wurtzite Si0.5Ge0.5 [P63mc], neutral Si antisite on the Ge site, 48-atom cell, Ge-rich by PET-OMat-S (machine-learned potential) => defect formation energy -0.10 eV